crystal	symmetry	method	theoretical E_gap [eV]
tetragonal Be2CdHgSe4	I-4	HLE17	2.00
orthorhombic In3Ga3SbAs5	Pmm2	HSE06	0.35